insertion of AlF into the H3Si–SnH3 bond by CCSD(T) at the basis limit -> barrier to insertion 102.12 kJ/mol, energy of reaction -66.81 kJ/mol